Calculated properties

| Crystal | Space group | System | Theory | Remark | Result |
|---|---|---|---|---|---|
| hexagonal lanthanum oxide | P3̄m1, trigonal | interstitial Ru atom, in the lowest form on its migration path | r²SCAN | not checked against measurements | relaxation volume in charge state +1 with the Fermi level at the valence band maximum 11.8 Å³; relaxation volume for q = +1, E_F at the CBM 12.1 Å³ |
| disilicon dinitride oxide | Cmc2₁, orthorhombic | complex of an O-site vacancy and an interstitial H atom, in its lowest form at each charge | DD-r²SCAN | not checked against measurements | (-/2-) thermodynamic transition level above the valence band edge 7.43 eV; pressure coefficient of ε(-1/-2) − E_V 33 meV/GPa; d(E_C − E_T)/dp, -1/-2 level 30 meV/GPa |
| surface-hydroxylated m-ZrO₂(1̄11) (4.5 OH_br/nm²) | - | Zr atom (in C6H18N3O3Zr; bonded to 3 N, and to 2 O of the surface) of the adsorbed product of the step O-Zr(NMe2)3* + O3 → O-Zr(NMe2)2(NMeCH2-OOOH)* (earlier: Zr(NMe2)4 binds at O-H and loses NMe2 as HNMe2), coverage 0.75 per nm² | HSE06 ΔSCF on r²SCAN+rVV10 geometries | not checked against measurements; the product may have lower forms; less sure for a transition metal in a compound | core-level Zr 3d5/2 binding-energy shift (relative to Zr bonded to 4 N in gaseous Zr(NMe2)4) 0.19 eV |
| bare Ru(0001) | - | C atom (bonded to O and 2 C, and to Ru of the surface; one of 2 alike) of intact adsorbed acetylacetone (enol), coverage 0.99 per nm² | r²SCAN ΔSCF on r²SCAN+rVV10 geometries | not checked against measurements | core-level C 1s binding-energy shift (relative to C bonded to O and 2 C in gaseous Hacac, 1.31, 1.38 and 1.49 Å from its heavy neighbours, after adding the adsorbate-free surface's work function) -1.84 eV; initial-state part of the C 1s shift (relative to C bonded to O and 2 C in gaseous Hacac, 1.31, 1.38 and 1.49 Å from its heavy neighbours, after adding the adsorbate-free surface's work function) 1.35 eV; final-state (screening) part of the C 1s shift (relative to C bonded to O and 2 C in gaseous Hacac, 1.31, 1.38 and 1.49 Å from its heavy neighbours, after adding the adsorbate-free surface's work function) -3.19 eV |
| amorphous InGaZnO₄ cooled from the melt at 270 K/ps | - | O atom (bonded to 3 Ga and 1 Zn; to 2 Ga and 1 Zn without the defect; 2.50 Å from the defect) at an O vacancy holding two H (charge 0; as two H on metals; the missing O was bonded to 2 In and 2 Ga; nearest metals Ga at 1.8 Å, In at 2.1 Å, Ga at 2.4 Å, In at 2.5 Å and In at 3.6 Å) | HSE06 on r²SCAN geometries | such values missed their lab check; a learned potential made the glass | NQCC C_Q for ¹⁷O 3.84 MHz |
| wurtzite GaN | P63mc | Al on Ga's site next to a vacancy of Ga, charge -2, spin 1/2, about C1 symmetry, nucleus: N with 4 Ga at 1.94 to 1.96 Å, 2.97 Å from the atom with the most spin | PBEsol on HSE06 geometries | - | isotropic hyperfine parameter A_iso of ¹⁴N 3.56 MHz; b(¹⁴N) in A∥ = a + 2b 2.07 MHz; e²Qq/h (¹⁴N) -0.10 MHz; net spin within the atom's Voronoi cell 0.038 electrons |
| FSG dielectric (SiOF) with [F] = 7 at.% (Si₃₆F₈O₆₈) | - | one HCl molecule, at one cell's bottleneck, in a ring of 11 Si and 11 O atoms, centred 1.74 Å from the nearest atom of the undisturbed glass, closest contact H to O 1.82 Å, at the transition state | r²SCAN+rVV10 | the glass is a bond-switching model | maximum guest harmonic frequency in the frozen-host approximation 2740 1/cm; ω_harm of the guest (2nd highest mode, fixed host) 580 1/cm; 3rd largest harmonic wavenumber of the guest species with the host immobilized 380 1/cm; 4th highest harmonic eigenfrequency of the guest with the glass immobilised 230 1/cm; 5th highest harmonic eigenfrequency of the guest with the glass immobilised 140 1/cm |
| CuAl intermetallic | C2/m, monoclinic | copper-on-aluminum-site plus aluminum monovacancy pair, cell with β = 125° | PBEsol + transition-state theory with r²SCAN vibrations | the same calculation in r2SCAN missed its lab check on diffusion in compounds; its lowest form is Cu vacancy plus 2 × Cu on Al's site; a lower path may exist | log10 D_d ∥ a (defect diffusivity in cm²/s, T = 300 °C) -14.9 |
| the reaction IrO(acac)* → IrO* + acac* on Ir(211) | - | acac: acetylacetonate | RPBE//rev-vdW-DF2 | this method puts whole depositions too far uphill | surface reaction energy ΔE, each adsorbate in its own cell -1.07 eV |
| amorphous indium gallium zinc oxide with an atomic ratio of In:Ga:Zn = 1:3:6 | - | O atom (bonded to 1 In and 3 Zn; 2.79 Å from the defect) at an O vacancy holding one H (charge -1; as H on metal; the missing O was bonded to 2 Ga and 2 Zn; nearest metals Ga at 1.3 Å, Zn at 1.8 Å, Zn at 2.0 Å, Zn at 3.1 Å and Ga at 3.6 Å) | r²SCAN | not checked against measurements; a learned potential made the glass; metals trap two of the electrons, and in HSE06 such forms are almost never as stable as charge +1; includes a lasting rearrangement of the glass; without the cell's charged background, about 0.2 eV higher per unit of positive charge; with the core hole its sign may differ | O 1s binding energy shift without final-state effects, relative to the O average in the defect-free film -0.42 eV; O 1s BE shift (initial state only, same atom, defective minus pristine) -0.20 eV |
| hydroxylated monoclinic HfO2(-111), with 2.3 terminal OH and 2.3 bridging OH per nm² | - | C atom (in C10H24MoN3; bonded to N and 3 C; C-N 1.49 Å, C-C 1.53 to 1.54 Å) of the adsorbed product of the step O-H* + Mo(NtBu)2(NMe2)2 → O-Mo(NtBu)2(NMe2)* + HNMe2, coverage 0.76 per nm² | HSE06 ΔSCF on r²SCAN+rVV10 geometries | its lab check passed, but had no case like this; the product may have lower forms | carbon 1s ionisation energy referred to the adsorbate-free surface's vacuum level after calibration against a single measured line 290.76 eV |
| Nb-substituted SnO₂ (P42/mnm, Sn-site dopant fraction x = 4.17%, N_Nb = 1.1×10²¹ cm⁻³) | - | periodic array of neutral dopants, at the undoped r2SCAN lattice, no spin-orbit coupling | TASK on r²SCAN geometries | not checked against measurements; dopant states pin the Fermi level, so the carrier count is an estimate | mean energy of the lowest majority-spin Nb d level in the conduction band (above the valence band edge) 3.04 eV; bottom of the lowest majority-spin Nb d level in the conduction band (above the valence band edge) 3.02 eV; top of the lowest majority-spin Nb d level in the conduction band (above the valence band edge) 3.05 eV; electron filling of the lowest-lying majority-spin niobium d level within the conduction band 91 %; share on Nb of the lowest majority-spin Nb d level in the conduction band 76 % |
| O_N substitutional defect in freestanding single-layer β-ZrNCl | - | - | dielectric-dependent range-separated hybrid r²SCAN | - | preferred charge state when the Fermi level lies at the middle of the band gap 1 e; highest stable charge state 1 e; most negative thermodynamically stable charge 0.00 e |
| silicon | - | complex of a substitutional B atom and a substitutional N atom, charge 0, C3v symmetry, local vibrational mode: the highest of 2, 2-fold degenerate | r²SCAN | - | proportion of the vibrational mode's kinetic energy localised on the boron of the defect 0.78; kinetic energy fraction of the mode localised on the largest contributor of the 3 Si neighbours at 2.03 Å from the defect B 0.07; kinetic energy fraction of the mode localized on the 2nd largest contributor of the 3 Si neighbors at 2.03 Å from the defect B 0.07; squared amplitude of the normalised mass-weighted eigenvector on a Si atom 2.03 Å from the defect B, 3rd largest of 3 such values 0.07 |
| wz-GaN:Ca,Ti with 16.7% Ca and 16.7% Ti as percentages of all cation sites | - | stress-free, one quasi-random Ga32Ca8Ti8N48 cell, uniform polarization reversal through the layered hexagonal structure | GGA-PBEsol | the same calculation in r2SCAN+rVV10 missed its lab check; real films switch at far lower fields | intrinsic coercive field from max. dE/dP along the path, forward switching 24.4 MV/cm; intrinsic coercive field for backward switching, from the steepest slope of the energy path 24.4 MV/cm |
| Mo(110), with half a layer of O in threefold hollows (2×1) | - | N atom (bonded to 2 C and Zr, and to 2 Mo of the surface) of intact adsorbed Zr(NMe2)4, coverage 0.89 per nm² | r²SCAN+rVV10 | partly dissociated, with a bond stretched by over 18% | minimum N–C bond length 1.48 Å; maximum bond distance r_max(N–C) 1.49 Å; length of the N–Zr bond 2.51 Å; shortest N(adsorbate)–Mo(surface) bond length 2.34 Å; d_max(N–Mo) to the surface 2.45 Å; height relative to the topmost heavy atom of the surface before adsorption 1.0 Å |
| 2H-tungsten diselenide | - | complex of P replacing Se and an interstitial H atom, 2H polytype, at the measured lattice, charge 0, atom: Se with 3 W at 2.52 to 2.53 Å, 4.5 Å from the defect | r²SCAN ΔSCF | such values missed their lab check, which had only other elements | binding-energy shift of the Se 3d photoemission peak from its position in the defect-free material -0.04 eV; initial-state contribution to the Se 3d core-level shift relative to the perfect crystal -0.04 eV; final-state contribution to the Se 3d core-level shift relative to the perfect crystal 0.00 eV |
| bare Cu(111) | - | reaction Hf(OtBu)4 → C16H35HfO4* + H* (by C-H scission; Hf(OtBu)4 = tetrakis(tert-butoxo)hafnium) at a full inhibitor layer of ethanol (bound by EtOH → C2H5O* + ½ H2; 4.7 per nm²), 1.48 nm² cell | r²SCAN+rVV10 | not checked against measurements; an unconfirmed saddle; the inhibitors move aside, over an unknown barrier | ΔE_TS (vs. separated reactants) 0.83 eV; E_TS − E_IS, with the adsorbed state as initial state (IS) 1.76 eV; ΔE_TS = E_TS(with inhibitor) − E_TS(without inhibitor), best site on each surface 1.18 eV |
| shorted LaNiO₃(001)/BaTiO₃(001)/LaNiO₃(001) MFM stack (tetragonal P4mm ferroelectric, LaO electrode termination) | - | 17 cation planes thick, ending in TiO2, cubic perovskite LaNiO3 strained to fit the film, abrupt single-domain model, at the interface that the polarization points away from | r²SCAN+rVV10 | not checked against measurements | areal density of contacts between titanium in the film and oxygen in the electrode 6.4 per nm²; shortest Ti(film)–O(electrode) distance 1.91 Å; mean interfacial bond length between film Ti and electrode O 1.91 Å; areal density of contacts between oxygen in the film and lanthanum in the electrode 25.4 per nm²; shortest O(film)–La(electrode) distance 2.78 Å; mean interfacial bond length between film O and electrode La 2.78 Å |
| divanadium nitride | P3̄1m, trigonal | Ru diffusion via vacancies, on V's site, paired with a vacancy of V | RPBE on r²SCAN geometries | not checked against measurements; a lower path may be missing; activation energies built on it missed their lab check | migration barrier within the (001) plane 2.54 eV; E_m (3D), upper bound 3.27 eV; maximum saddle-point energy of the dopant-moving jumps, with the lowest dopant–vacancy pair as zero 2.52 eV |
| Ti5Si3 | P63/mcm | dissolved Al, rich limits set by the pure elements or spontaneous vacancies, ignoring other compounds | optB86b-vdW on r²SCAN geometries | the same calculation in r2SCAN missed its lab check | equilibrium E_a for Ti-vacancy-assisted diffusion from the ground-state site, Ti-rich 7.02 eV; activation energy for Ti-vacancy-mediated diffusion at equilibrium under Si-rich conditions, referenced to the most stable site 3.89 eV |
| amorphous SiO2 with 4.1 OH per nm² | - | etch step (*O)SiF3 + HCOOH(g) → *OH + SiF3(OCHO)(g) (HCOOH breaking the last Si-O back bond; once the site has reacted with 2 HF), at the Si that starts bonded to F at 1.56, F at 1.57, F at 1.57 and O at 1.60 Å, whose 1.60 Å bond breaks, 1.45 nm² cell | HSE06-D3(BJ)//r²SCAN+rVV10 | one patch of a glass that a learned potential made; one site of one small amorphous model; the saddle covers only a later part of the step; the surface is metastable, as it has a lower form | calculated HOMO–LUMO gap of the thin slab at the transition state, including surface states 7.40 eV |
| beta-silicon nitride | - | O diffusing interstitially, path: the lowest for long-range travel along one line, charge 0 | GGA-PBEsol | not checked against measurements | diffusion barrier 0.82 eV; migration volume (positive if pressure raises the barrier) 2.0 Å³; dE_m/dε for in-plane biaxial strain, (001) plane (ε > 0 in tension) -29 meV/%; (∂E_m/∂ε)_min over orientations, uniaxial stress along [100], tension positive -37 meV/%; (∂E_m/∂ε)_max over orientations, uniaxial stress along [100], tension positive 36 meV/% |
| an intermediate of the gas-phase ligand exchange WF6 + AlH(CH3)2 → WHF5 + Al(CH3)2F | - | singlet, with both the old and the new bonds | PBE0-D3(BJ)//ωB97X-D3(BJ) | not checked against measurements | enthalpy relative to the separated reactants at 298 K -89.0 kJ mol⁻¹ |